Calculated properties

Task: estimate the r2SCAN+rVV10 result for a single Cu adatom on Cu(100) with 25% of the surface-layer atoms replaced by W (remark: this method missed its lab check on metal adatoms; the added element's arrangement is assumed).
Answer: ΔE$_{ads}$ from the free atom (negative = exothermic) -3.785 eV